Within SevenNet-l3i5 (machine-learned potential), SnGe in P63/mmc is found to have an energy relative to the F222 structure of 46.22 meV/atom.